Calculated properties

* amorphous form of InGaZnO4, Zn atom (bonded to 4 O; 3.55 Å from the defect) at an O vacancy (charge 0; the missing O was bonded to 3 In and 1 Zn; nearest metals Zn at 1.6 Å, In at 2.0 Å, In at 2.3 Å, In at 2.5 Å and Zn at 3.0 Å): LAK on r2SCAN geometries (remark: such values missed their lab check; a learned potential made the glass) ⁶⁷Zn quadrupolar coupling constant C_Q -13.3 MHz